At the PET-OMat-S (machine-learned potential) level, CoAu2CuSn4 (space group P3m1) shows an elastic constant C44 of 34.47 GPa, a Poisson's ratio (Hill average) of 0.366, a longitudinal speed of sound in a polycrystal of 3.412 km/s, a transverse speed of sound in a polycrystal of 1.569 km/s and an elastic Debye temperature of 191.6 K.